Calculated properties

r2SCAN gives Mg on Hf's site next to Si on Hf's site in monoclinic HfO2 [P21/c] (charge -2, C1 symmetry, local vibrational mode: the 2nd highest of 2, mainly a stretch of O-Si) (remark: its lab check passed, but had no case like this; may lie within the host's longitudinal optical band) a harmonic vibrational frequency shift on substituting ³⁰Si for the defect's ²⁸Si of -4.4 cm-1 and a Δω$_{harm}$ (¹⁶O → ¹⁸O at an O site 1.65 Å from the defect Si) of -25.4 cm-1.
scalar-relativistic LDA predicts that a single gas-phase pair of neutral Ru and Rh atoms (lowest electronic state found, unrestricted calculation) (remark: unlike r2SCAN's) has a difference between the numbers of majority- and minority-spin electrons at 0.6 Å of 3 and a difference between the numbers of majority- and minority-spin electrons at 1.8 Å of 1.
r²SCAN-D4//ωB97X-D3(BJ) predicts that the gas-phase ion-pair formation e⁻ + NMe2Pr → nPr⁺ (rearranged) + NMe2⁻ + e⁻ (parent molecule: N,N-dimethylpropylamine) (remark: not checked against measurements) has a thermochemical threshold at 0 K of 9.71 eV.
r²SCAN+rVV10 gives a single Ru atom on free-standing monolayer 1H-MoS$_2$ doped with O at both S sites of one column (remark: this method missed its lab check; a site away from the opening is lower) an adsorption energy at the most stable site, relative to the isolated atom (positive = bound) of 2.49 eV, an energy change on moving one Ru atom from the bulk to its most stable site of 4.18 eV and a ΔE at the most stable site, relative to an adatom on the defect-free sheet of 0.36 eV.
r²SCAN + Boltzmann transport with a constant relaxation time predicts that MgCu2-type HfMo$_2$ (cell and coordinates from the r²SCAN meta-GGA) (remark: this method missed its lab check on Hall coefficients for a constant mean free path) has a weak-field ordinary Hall coefficient at 295 K of 1.12 ×10⁻¹⁰ m³/C.
r²SCAN+rVV10 predicts that the reaction Si-O + H2 → Si-H + H-O of one molecule with one Si-O bond in Si$_2$N$_2$O in the amorphous state (at one 1.6 Å bond picked as typical, with the attacked Si bonded to 3 O and 1 N, and the leaving O to 2 Si at an angle of 145° to the bond, before the molecule comes) (remark: a learned potential made the glass) has a Bader charge on the attacked Si atom of 3.23 e and an AIM charge on the departing oxygen atom of -1.65 e.
DD-PBE0 on HSE06 geometries gives the hydrogen–hydrogen complex (H$_{i}$–H$_{i}$) in 4H-SiC (4H polytype, charge -1, spin 1/2, about C1 symmetry, nucleus: Si with 1 H at 1.81 Å and 4 C at 1.89 to 1.94 Å, 3.88 Å from the atom with the most spin) (remark: this charge is never the stable one) a net spin within the atom's Voronoi cell of 0.026 electrons.
r²SCAN ΔSCF gives the fluorine–zinc complex (FO–ZnAl) in α-Al$_2$O$_3$ (charge 0, atom: F with 3 Al at 1.89 to 2.15 Å and 1 Zn at 2.36 Å, part of the defect) (remark: such values missed their lab check, which had only other elements) a F 1s core-level binding energy shift relative to substitutional F on the O site in charge state +1 of -0.75 eV, an initial-state term of ΔE$_B$(F 1s) (reference: F on the O site, defect charge +1) of -0.77 eV and a final-state component of the F 1s CLS (vs. F_O with q = +1) of 0.02 eV.
HISS + transition-state theory with a kT/h prefactor predicts that a regular Si-Si bond near the interface of SiO2 on relaxed Si0.25Ge0.75(001) (0.7 Å into the Si0.25Ge0.75 from interface 2, total charge +1, reaction: Si-H-Si → Si-Si + H on a nearby anion) (remark: one path at one site in one model; the products have a lower arrangement; not checked against measurements) has a log10 k$_r$ (s⁻¹, ZPE-corrected, T = 125 °C) of -5.1 and a log10 k$_r$ (s⁻¹, ZPE-corrected, T = 400 °C) of 2.5.
HSE06 (relaxed in HSE06) gives O at an interstitial site in amorphous In-Ga-Zn oxide (In:Ga:Zn = 4:1:1 at. ratio) (at a site where it rests at charge 0 as a peroxide ion, with O bonded to Ga at 1.89 Å, In at 2.26 Å, and O bonded to Zn at 1.98 Å, In at 2.21 Å, Ga at 2.21 Å, Fermi level at the conduction band minimum, against ½O2) (remark: a learned potential made the glass; not checked against measurements, and a related check on crystals missed; one site in one model; includes a lasting rearrangement of the glass) a charged-state formation energy (q = -1) of 0.04 eV and a charged-state formation energy (q = -2) of -0.95 eV.
r2SCAN predicts that Se on Si's site next to interstitial O in diamond cubic Si [Fd-3m] (charge 0, Cs symmetry, atom: the defect's O, with 2 Si as neighbours) has an Einstein frequency along the stiffest axis (all other atoms fixed) of 996 cm-1, a ν̃_E (intermediate-stiffness axis, all other atoms fixed) of 266 cm-1 and an Einstein-oscillator wavenumber ν̃_E for one atom vibrating along its axis of smallest force constant in an otherwise rigid lattice of 160 cm-1.
LDA predicts that ZrO$_2$:Ga (Pca2₁, 6.25% cation-site substitution, 1.56% of O sites vacant for charge balance) ((111) film, ε$_{xx}$ = ε$_{yy}$ = +1%, single SQS cell (Zr$_{30}$Ga$_2$O$_{63}$)) (remark: not checked against measurements) has a lattice constant a of 5.223 angstrom, a unit-cell dimension along the b axis of 5.020 angstrom and a c-axis lattice parameter of 5.035 angstrom.
HSE06-D3(BJ) on r²SCAN+rVV10 geometries gives one Cl2 molecule on free-standing graphene with a ten-atom hole (two fused rings) whose 8 rim atoms each carry one H (remark: r2SCAN+rVV10 missed its lab check on the few such cases measured; the molecule can also react with the sheet) an E$_{ad}$ at the equilibrium physisorption distance (negative means bound) of -0.190 eV.
PBE0-D3(BJ)/SMD//B3LYP-D4 gives the aqueous cleavage of the Si-O bond of Si(OH)-O at a corner of the prism Si6O9, on the edge between its two triangles, whose other corners bear H (a cluster model of SiO2) by water (helped by H3PO4) (3 further explicit waters, etchant at 1 mol/L, associative path) (remark: this method missed its lab check) a product-complex free energy at 25 °C, referenced to the free reactants of 28.2 kJ/mol.
ωB97M-V/C-PCM//B3LYP-D4 gives the aqueous cleavage of the Ge-H bond of GeH(GeH3)2-H (a cluster model of germanium) by water (helped by ethylenediamine) (3 additional explicit water molecules, 1 M etchant, associative mechanism) (remark: this method missed its lab check; no saddle was found, so a constrained structure stands in for it) a G$_{rel}$(TS2) at 25 °C (Ge–H bond rupture, isolated reactants = 0) of 162.7 kJ/mol.
ωB97X-D3(BJ) gives gaseous AlI3⁺ (doublet, cation of: aluminium triiodide) a ZPE of 0.081 eV.
r²SCAN ΔSCF on r²SCAN+rVV10 geometries gives an N atom (in C2H7NOZr; bonded to 2 C and Zr, and to Zr of the surface) of the adsorbed product of the step (O)2Zr(NMe2)2* + H2O → (O)2Zr(NMe2)(OH)* + HNMe2 (earlier: Zr(NMe2)4 binds at O-H and loses NMe2 as HNMe2, then the grafted group loses NMe2 as HNMe2 to another O-H) on hydroxylated monoclinic ZrO2(-111), with 4.5 bridging OH per nm² (coverage 0.75 per nm²) (remark: not checked against measurements; the product may have lower forms) a core-level shift (CLS) of N 1s relative to N with 2 C and one Zr as bonded neighbours in the isolated Zr(NMe2)4 molecule of -0.67 eV, an initial-state N 1s binding-energy shift vs. N bound to 2 C and Zr in Zr(NMe2)4(g) of 0.34 eV and a final-state (screening) part of the N 1s shift (relative to N bonded to 2 C and Zr in gaseous Zr(NMe2)4) of -1.01 eV.
HSE06 gives an O vacancy holding one H in amorphous Ga-Zn oxide (Ga:Zn = 1:5) (mean over 3 sites with 2 Ga + 1 Zn around the site, Fermi level at the conduction band minimum, against ½O2 and ½H2) (remark: a learned potential made the glass; not checked against measurements; some of its traps are shallow in r2SCAN, and may ionise in a larger cell) a charged-state formation energy (q = -1) of 4.67 eV.
harmonic transition-state theory on rev-vdW-DF2 predicts that the reaction Ir(acac)3* + O* → Ir(acac)2* + CH3C(O)2CHC(CH3)O* on Ir(111) precovered with 5.0 O per nm² (1.61 nm² cell, acac: acetylacetonate) (remark: this method missed its lab check on clean surfaces' barriers; the barrier may be too low, as DFT didn't follow the whole path; the path may rise further; only an estimate, as no saddle converged; may be too fast, as any rise to the separated fragments isn't counted) has a log10 of the site-normalized forward rate constant in s⁻¹ at unit coverages, 200 °C of -15.2, a log10 of the site-normalized forward rate constant in s⁻¹ at unit coverages, 300 °C of -10.2 and a log10 of the site-normalized forward rate constant in s⁻¹ at unit coverages, 400 °C of -6.7.
LAK + Boltzmann transport with a constant relaxation time predicts that orthorhombic Hf$_5$Rh$_2$In$_4$ [#55] (relaxed using the r2SCAN functional, c the shortest axis and b the longest) (remark: the same calculation in r2SCAN missed its lab check on Hall coefficients for a constant mean free path; the mean Hall coefficient's sign depends on the scattering that is assumed; may not be converged; so anisotropic that a polycrystal's value can lie far from the mean) has an ordinary low-field Hall coefficient R$_H$ for B ∥ a at 295 K (negative for electrons) of -0.393 ×10⁻¹⁰ m³/C, a low-field ordinary Hall constant at 295 K for a field applied along the b direction (positive if hole-like) of -1.02 ×10⁻¹⁰ m³/C, an ordinary part of the weak-field Hall coefficient at 295 K for H//c (R$_H$ < 0 if electron-like) of 5.38 ×10⁻¹⁰ m³/C and a directionally averaged low-field Hall coefficient R$_0$ at T = 295 K of 1.32 ×10⁻¹⁰ m³/C.
r²SCAN+rVV10 predicts that the reaction SiH2Cl2(g) → SiHCl2* + H* (dissociative adsorption) at the two atoms of one dimer (bare Ge and bare Ge) on clean Si(001)-2×1, with its top two layers of Ge (2.36 nm² cell) has a difference in zero-point energy between the transition state and the adsorbed state of -0.06 eV, a ΔZPE of the transition state relative to the separated reactants of -0.04 eV, a zero-point energy correction to the adsorption energy before reaction of 0.01 eV and a zero-point vibrational contribution to the energy of reaction, with the separated reactants as the zero of energy and the product as the final state of 0.00 eV.
r²SCAN+rVV10 gives anatase TiO2 with 2 Bi for Ti and 1 O vacancy in 16 formula units (lowest arrangement found, stress-free, space group P-1) (remark: not checked against measurements; the anatase cell is partly reconstructed) a normalised weight w_O at the valence band edge of 0.71, a normalised weight w_Bi at the valence band edge of 0.22, a normalised weight w_Ti at the valence band edge of 0.07 and a normalized projection of the CBM onto Ti atoms of 0.96.
CCSD(T)//ωB97X-D3(BJ) gives the gas-phase DEA reaction GeBrI$_2$ + e⁻ → GeI$_2$ + Br⁻ (remark: not checked against measurements) a thermochemical threshold at 0 K of -1.66 eV.
harmonic transition-state theory on RPBE//rev-vdW-DF2 predicts that the reaction Mo((CH3)3CNH)((CH3)3CN)(NH)* → Mo((CH3)3CN)(NH)* + (CH3)3CNH* on Mo/N-terminated β-Mo2N(001) (remark: the program warned about an electronic state) has a base-10 logarithm of the forward reaction rate constant in s⁻¹ at 200 °C of 4.9, a base-10 logarithm of the forward reaction rate constant in s⁻¹ at 300 °C of 6.3, a base-10 logarithm of the forward reaction rate constant in s⁻¹ at 400 °C of 7.3 and a lg(k$_{rev}$/s⁻¹) at 300 °C, site-normalised, unit coverages of 7.8.
HSE06 on r²SCAN geometries gives an O atom (bonded to 1 In, 1 Ga and 1 Zn; 2.91 Å from the defect) at interstitial H (charge -1; as H on metal; nearest metals Ga at 1.6 Å, Zn at 1.7 Å, In at 3.3 Å, Ga at 3.4 Å and In at 3.4 Å) in underdense amorphous InGaZnO$_4$ of density 5.24 g/cm³ (remark: such values missed their lab check; a learned potential made the glass; usually not the lowest form at this charge) a ¹⁷O quadrupole coupling constant (C_Q) of 4.29 MHz.
TASK on r²SCAN geometries gives bulk InP (F-43m) in which 3.7% of the phosphorus sites are occupied by germanium (impurity density 7.3×10²⁰ cm⁻³) (neutral dopants in a periodic supercell, lattice constants fixed at the undoped r2SCAN+rVV10 values, without SOC) (remark: not checked against measurements) a Bloch character of the unfolded band at the Fermi energy of 66 %, a fraction of the band's weight on germanium at the Fermi surface of 16 % and a contribution of the replaced host atom to the band at the Fermi surface before doping of 2.8 %.
transition-state theory on rev-vdW-DF2//r²SCAN+rVV10 predicts that the reaction [C5H4N]* + Hf(NMe2)4 → NMe2* + [C5H4N]Hf(NMe2)3* (Hf(NMe2)4 = tetrakis(dimethylamido)hafnium) at a full inhibitor layer of pyridine (bound by pyridine → C5H4N* + H*; 3.8 per nm²) on bare C54-TiSi$_2$(001) slab (1.57 nm² supercell, gas pressure 10 Pa) (remark: not checked against measurements; from a constrained structure, not a true saddle; the slab has a lower form; with estimated vibrations) has a log10(k/s⁻¹) from the adsorbed state at 250 °C of -25.8.
r²SCAN+rVV10 gives the reaction Ru(tmm)(CO)2* + H2 → Ru(tmm)(CO)2(H2) (which leaves the surface) on amorphous Si3N4 with 4.3 NH2 and 4.3 NH per nm², carrying the product of Ru(tmm)(CO)3 → Ru(tmm)(CO)2* + CO (in-plane cell area 1.16 nm²) (remark: not checked against measurements; its edge-sharing tetrahedra may be unusually reactive; one patch of a glass that a learned potential made; the slab has a lower form) a reaction energy to the adsorbed products, relative to the separated reactants of 0.15 eV, a ΔE$_{rxn}$ (separated reactants → separated products) of 0.85 eV and a desorption energy of the gaseous by-product of 0.70 eV.
PBEsol gives anatase-type TiO$_2$ containing 2 oxygen vacancies and 4 Ti-site La for every 8 formula units (lowest-energy configuration found, relaxed to zero stress, space group P21/c, parent anatase axes with a ≤ b, single domain at 0 K and constant strain) (remark: the same calculation in r2SCAN+rVV10 missed its lab check; the anatase cell is probably only metastable; the anatase cell is partly reconstructed) an isotropic average of the static dielectric tensor of 13.6, an a-axis static dielectric constant of 12.7, a zero-frequency dielectric constant for E ∥ b of 15.1 and a static permittivity parallel to the c axis of 13.0.
r²SCAN with spin–orbit coupling gives tetragonal BaAg$_2$As$_2$ [#139] (cell and coordinates from the r²SCAN meta-GGA) a ρ₀λ product along a (constant mean free path approximation) of 51.1 ×10⁻¹⁶ Ω m², a ρ₀λ product along c (constant mean free path approximation) of 26.9 ×10⁻¹⁶ Ω m² and a resistivity × mean free path (constant MFP, based on direction-averaged conductivity) of 39.3 ×10⁻¹⁶ Ω m².
r²SCAN+rVV10 gives wurtzite-structure Al$_{0.75}$Sc$_{0.25}$N with 16.7% of its cation sites occupied by Y (film orientation (0001), biaxial strain -2%, one Al$_{28}$Sc$_{12}$Y$_8$N$_{48}$ SQS, switching path: uniform, via layered hexagonal) a cell volume per cation at the saddle point of 22.02 Å^3, a transition-state c/a ratio of 1.435 and a calculated band gap (at the transition state) of 1.71 eV.
r2SCAN gives Rh-for-W substitution in amorphous WN (averaged over sites) (remark: not checked against measurements; a learned potential made the glass; some hops end in hardly any well; some hops differ from the host atom's; sites were chosen for an easy hop of the host's atom) a relative activation energy for vacancy hopping vs W (barrier difference less binding) of -0.25 eV.